Simulation summary

Compound & Space group & System & Method & Remark & ΔE_f [eV] \\
\hline
Pb3S2Te & P-1, No. 2 & neutral tellurium vacancy defect (Vac_Te), supercell size: 24 atoms, reference: pure elements & HSE & doubtful: it includes the strain energy of another functional's geometry & 1.92 \\